DFT results

tetragonal NaTlS2 (I4/mcm), element: Na; PBEsol, harmonic; single-axis r.m.s. vibration amplitude of sodium at 298 K calculated with the PBEsol functional: 0.236 Å